Formula & Symmetry & Case & Theory & Remark & Result \\
\hline
Au3NO3Se & R3c, rhombohedral & - & HLE17 & - & hole mass (harmonic mean over directions) 1.315 m_e \\
Lu6P3As2Bi & C2/m, monoclinic & - & PET-OMat-S (machine-learned potential) & - & lowest optical phonon at the zone centre (negative if imaginary) 51.35 cm⁻¹ \\
C8H9NSe & P-1 & -0.75% biaxial strain in the (001) plane & rVV10 & doubtful & hole mass (harmonic mean over directions) 3.089 m_e \\
WMo2Ru2 & I4mm, tetragonal & - & DFT-PBEsol & - & volume 14.9 Å³ per atom \\
V8FeCoZn2 & I4/mmm, tetragonal & - & DFT-PBEsol & without LO-TO splitting & highest zone-center phonon 303 cm⁻¹ \\
U4ReOsAl6 & P-3m1 & +4.5% uniaxial strain along [0001] & DFT (r2SCAN) & doubtful & energy relative to the unstrained cell 20.31 meV/atom; uniaxial stress, positive in tension 7.631 GPa \\
Zr8MnNi & C2/m, monoclinic & under uniaxial strain of +1.5% in the [010] direction, other dimensions fixed & DFT-PBEsol & - & density of states within about 0.2 eV of the Fermi level 1.247 states/eV per atom; energy relative to the unstrained cell 2.392 meV/atom; uniaxial stress, positive in tension 2.623 GPa \\
BaSrGa6AlIn & Imm2, orthorhombic & (010)-plane biaxial strain: +2%, cell clamped out of plane & DFT-PBEsol & - & calculated band gap 0.00 eV \\
L12 Pt3In & - & uniaxial [110] strain of -1.6% & PET-OMAD-S (machine-learned potential) & - & energy relative to the unstrained cell 2.482 meV/atom; uniaxial stress, positive in tension -3.237 GPa \\
AlAsSSe3 & P1 & - & hybrid DFT (HSE06) & - & formation energy -0.42 eV per atom \\
Mg4MnSe4Te & I-4, tetragonal & - & hybrid DFT (HSE06) & - & formation energy -1.26 eV per atom \\
Pd5SnGa & P4/mmm, tetragonal & - & DFT (r2SCAN) & - & volume 16.2 Å³ per atom \\
In2SnP & P63/mmc, hexagonal & - & MACE-MPA-0 (machine-learned potential) & - & elastic constant C44 16.46 GPa; Poisson's ratio (Hill average) 0.355; longitudinal speed of sound in a polycrystal 3.271 km/s; transverse speed of sound in a polycrystal 1.549 km/s; elastic Debye temperature 176.6 K \\
MnFe4PdCo2 & Pmmm, orthorhombic & - & DFT-PBEsol & - & density of states within about 0.2 eV of the Fermi level 1.016 states/eV per atom; spin polarisation near the Fermi level -26.35 %; largest spin moment on one atom 2.673 μB \\
WSe3 & C2/m, monoclinic & - & DFT (r2SCAN) & doubtful: it includes the strain energy of another functional's geometry & formation energy -0.10 eV per atom \\
Po2As2Se & R-3m, rhombohedral & - & PET-MAD-S 1.6+D3(BJ) (machine-learned potential) & - & elastic constant C44 25.53 GPa; Poisson's ratio (Hill average) 0.299 \\